With DFT (r2SCAN), we obtain for Ba3P3N7 [P2/c] a frequency of the strongest IR mode of 880 1/cm, an IR intensity of the most intense mode of 3032 km/mol, a total integrated IR intensity of 15852 km/mol and a highest polar LO phonon frequency of 1150 1/cm.
With r2SCAN+rVV10, we obtain for Mg4CdSe5 [P3m1] a formation energy per atom of -1.3 eV/atom.